[HSE06] Ag2CuSe4Sn (I-4, tetragonal), V_Sn⁰, 32 atoms per supercell: density of states within about 0.4 eV of the Fermi level = 0.562 states/eV per atom
[PBEsol] chalcopyrite zinc silicon arsenide, Nb_Zn, 1-in-10 replacement: net spin moment of the cell = 1 μB, largest spin moment on one atom = 0.531 μB
[r2SCAN] Al2InNP2 (Imm2, orthorhombic), Cd_In, 1-in-5 replacement: lattice constant a = 3.716 Å, lattice constant b = 11.08 Å, lattice constant c = 5.333 Å, mean distance from the doped site to its 4 nearest neighbours = 2.447 Å, change in volume per atom = 0.070 %
[r2SCAN+D3(BJ)] ordered In0.375Ga0.625Sb (P-4m2, tetragonal), Zn_In (site 2 of 2), 1-in-6 replacement (remark: doubtful): substitution energy = 0.2 eV
[HSE06] CuGa2InO4 (11-20) (P-6m2, hexagonal), 4.5 Å thin film: theoretical smallest direct gap = 1.268 eV
[MACE-MPA-0+D3(BJ) (machine-learned potential)] Ag2Al2STe3 (C2, monoclinic), Br_S, 1-in-4 replacement: substitution energy = 0.7 eV
[rVV10] ε-indium monoselenide (P-6m2, hexagonal), Mo_Se (site 1 of 2), 1-in-16 replacement: net spin moment of the cell = 3.999 μB, largest spin moment on one atom = 2.861 μB
[SG4] Al2CoCu2PtTa2 (P-4m2, tetragonal): volume = 14 Å³/atom
[PBEsol] AuCTi3 (Pm-3m, cubic): density of states within about 0.4 eV of the Fermi level = 0.687 states/eV per atom
[mBEEF] AlCoMn2 (F-43m, cubic), Au_Al, 1-in-8 replacement (remark: doubtful: it includes the strain energy of another functional's geometry): substitution energy = 0.9 eV
[HISS+SOC] CdCs2GeTe4 (100) (I-42m, tetragonal), 18.0 Å thin film: electron affinity = 3.8 eV
[BEEF-vdW] CoNiCu (P4mm), neutral Co-on-Ni antisite (next to 4 Cu and 8 Ni), 54-atom cell (remark: doubtful): net spin moment of the cell = 40.66 μB
[HSE06] WSe2 (tungsten diselenide), Sc_W in a sheet, 25% Sc doping: theoretical widest gap near the Fermi level = 0.714 eV, theoretical gap between filled and empty levels = 0.000 eV
[AM05] Pb4S2SeTe (10-10) (R-3m, rhombohedral), 6.2 Å thin film: electron affinity = 4.0 eV
[r2SCAN] InRu3Sc2 (100) (Cmmm, orthorhombic), 6.6 Å thin film: mean distance to the nearest neighbour = 2.723 Å, distance between the film's outermost nuclei = 4.655 Å, shortest distance between two atoms = 2.679 Å
[PBEsol] AlCo3Ti2 (P4/mmm, tetragonal), V_Co⁰ (next to 4 Al and 4 Ti), 24-atom supercell, referenced to the pure elements: formation energy = 1.5 eV
[mBEEF] In3Pd12Pt (P4/mmm, tetragonal), Ag_In (site 1 of 2), 1-in-6 replacement: substitution energy = 1.9 eV
[optB88-vdW] AsSe2 (C2/m, monoclinic), free-standing 2D crystal, 1-layer-thick film: mean electron effective mass = 0.39 m_e
[PBEsol] AlIr7 (Fm-3m, cubic), Sn_Al, 1-in-4 replacement: substitution energy = 1.9 eV
[PBEsol] SrGeN2 (P21/c), (001) surface, 5.2 Å film: electron affinity = 2.0 eV
[r2SCAN] LaY3Te4 (Cmmm), neutral La vacancy, 32-atom cell: mean outward shift of the defect site's first shell of neighbours = -0.114 Å, largest shift of a host atom = 0.117 Å
[r2SCAN+rVV10] Au2Cu (I4/mmm, tetragonal) (remark: doubtful: the cells may differ in a second way, such as a distortion that only some of them made, so their differences needn't come from the stated change): density of states within about 0.4 eV of the Fermi level = 0.266 states/eV per atom
[MS-PBEl] GaMgZn (P-6m2, hexagonal), In_Zn, 1-in-12 replacement (remark: doubtful: it includes the strain energy of another functional's geometry): substitution energy = 0.3 eV
[HSE06] GaGe3Ir4Y2 (P-4m2, tetragonal), V_Y⁰, 30-atom supercell, referenced to the pure elements (remark: doubtful: it includes the strain energy of another functional's geometry): formation energy = 4.5 eV